hydrogenated amorphous carbon with 36 atomic percent hydrogen (simulated as C96H54), reaction C=C + HBr → C(Br)-CH of one molecule with one C=C bond, at one 1.37 Å bond picked for a low product, with the attacked C bonded to 1 H and 2 C, and the double bond's other C to 3 C at angles of 108° and 127° to the bond by r2SCAN on r2SCAN+rVV10 geometries (remark: barely checked against measurements; the glass is a bond-switching model; probably about 0.2 eV too low, to judge by coupled cluster on molecules; the highest of 2 saddles) -> ΔE‡ (relative to the separated gas molecule and glass) 1.60 eV
non-crystalline In-Zn oxide of metal composition In:Zn = 1:3, O atom (bonded to 2 In and 2 Zn; 3.16 Å from the defect) at an O vacancy holding one H (charge +1; as H on metal; the missing O was bonded to 1 In and 3 Zn; nearest metals Zn at 1.7 Å, Zn at 2.2 Å, In at 2.2 Å, Zn at 2.5 Å and Zn at 3.2 Å) by DFT (r2SCAN) (remark: such values missed their lab check; a learned potential made the glass) -> ¹⁷O quadrupole coupling C_Q (eQV_zz/h) -1.42 MHz, EFG tensor asymmetry 0.51
solid Hf(C9H19O4Si2)2(OSiMe3)2 (C9H19O4Si2 has SMILES C[Si](C)(C)OC(=O)C=C([O-])O[Si](C)(C)C), hypothetical C2/c molecular crystal with 2 formula units in the primitive cell, packing taken from the Zr analog by rev-vdW-DF2 (remark: this method missed its lab check on differences between like compounds; melting and decomposition are ignored; this method overstates metal-organics' vapor pressures, on average over tenfold; this functional's sublimation energies depend on the pseudopotentials) -> log10 vapour pressure (Pa) at 25 °C -6.0, log10 vapour pressure (Pa) at 100 °C -0.3, log10 vapour pressure (Pa) at 150 °C 2.4, log10 vapour pressure (Pa) at 200 °C 4.5, T_sub at a vapor pressure of 1 Torr 418 K
gaseous SnFBr3, name: tribromofluorotin by binary-encounter-Bethe (BEB) theory on G0W0 levels//ωB97X-D3(BJ) (remark: this method missed its lab check) -> peak total electron-impact ionisation cross-section 16.1 Å²
AlN(10-10) with 1 ML OH atop surface Al and 1 ML H atop surface N (one per site), band of the C-H stretch of CH3 bonded to N (mixed with the antisymmetric C-H stretch of CH3 bonded to N; the 2nd highest in wavenumber of 3 such; one mode per cell) at the reacting site after the step O-H* + Hf(NMe2)4 → O-Hf(NMe2)3* + HNMe2, cell covering 0.9 square nanometres by DFT-PBEsol (remark: not checked against measurements; the product may have lower forms) -> absolute IR intensity A per cell (E-field perpendicular to the surface) 63 km/mol
bare m-HfO2(001) + 11.4 HBr(ads)/nm² in a rearranged geometry, simulation cell with a 1.05 nm² cross-section parallel to the surface by r2SCAN+rVV10 (remark: a rebuilt layer, which a real surface needn't reach; from a provisional projection) -> average ICOHP of uncleaved oxygen–hafnium back bonds before the surface is modified (raised surface O with 2 added H attached) -7.65 eV, mean ICOHP of unbroken O–Hf backbonds after surface modification (lifted surface O bound to 2 added H) -3.67 eV
gas-phase dissociative ionization e⁻ + MgCl(NEtMe) → MgCl + NEtMe⁺ (rearranged) + 2 e⁻ by B2GP-PLYP-D3(BJ)//ωB97X-D3(BJ) (remark: not checked against measurements) -> 0 K thermochemical limit for the reaction 8.08 eV
MoI4 + (CH3)2NNH2 → Mo(CH3N(CH3)NH)I3 + HI (protonolysis, gas phase) by r2SCAN-D4//ωB97X-D3(BJ) (remark: the same calculation in ωB97M-V missed its lab check on activation energies) -> activation enthalpy at 298 K relative to the separated reactants on the triplet surface -1.8 kJ mol⁻¹
zinc-blende InP [F-43m], O on P's site next to Si on In's site, charge +1, spin 1/2, about Cs symmetry by r2SCAN on HSE06 geometries (remark: this charge is never the stable one) -> total indium spin population 0.55 electrons, total oxygen spin population 0.08 electrons, total phosphorus spin population 0.36 electrons, total silicon spin population 0.01 electrons
SiH3N(CH3)2* → N(CH3)2* + SiH3* on tetragonal MoSi2(112) (Si-terminated) with 2.4 (CH3)3CN/nm² preadsorbed, 1.65 nm² of surface per periodic cell by harmonic transition-state theory on optB88-vdW//rev-vdW-DF2 (remark: the same calculation in rev-vdW-DF2 missed its lab check on clean surfaces' barriers; DFT didn't follow the whole path; may be too fast, as any rise to the separated fragments isn't counted) -> log10 k_f(200 °C) in s⁻¹ -4.1, log10 k_f(300 °C) in s⁻¹ -1.7, log10 k_f(400 °C) in s⁻¹ 0.1, log10 of the probability of reaction per impinging gas molecule at 300 °C, provided the layer does not block it -13.5
the reaction CH3CH(CH3)OH* → CH3CH(CH2)OH* + H* on Ru(0001) precovered with 1.3 dmbd per nm², 1.59 nm² cell, dmbd: 2,3-dimethylbutadiene by rev-vdW-DF2 (remark: this method missed its lab check on clean surfaces' barriers) -> forward barrier E_a,fwd, referenced to the adsorbed reactant 0.77 eV
SiO2 on the polar faces of 4H-SiC, C atom (bonded to 3 Si at 1.79 to 1.80 Å; 2.4 Å from the defect's centre; 1.0 Å into the 4H-SiC from the interface at the Si face (0001) of 4H-SiC) at a Si vacancy with added 2 H (charge -1; spin moment 1 μB; 3.4 Å into the 4H-SiC from the interface at the Si face (0001) of 4H-SiC) in a stack by hybrid DFT (HSE06) (remark: one small model of the interface) -> ground-state IAO charge of C -1.22 e